DFT results

We ran r2SCAN+rVV10 on Zr2CuSi2PSe (P4/nmm) and found that its density is 5.90 g/cm3, its signed distance to the hull of all other phases (positive above) is 6 meV atom⁻¹, its cohesive energy E_c is 5.56 eV atom⁻¹ and its electronic density of states at the Fermi level N(E_F) is 0.12 per eV per atom. We ran HSE06 on MgScInS4 (magnesium scandium indium sulfide) (Imma) and found that its computed electronic band gap is 2.56 eV. When NaGeN (Pnma) is calculated with HSE06, the computed min. direct gap is 1.90 eV. When the (100) surface of Ga3Al5O12 (Cm) is calculated with r2SCAN, the surface energy is 0.85 J m-2.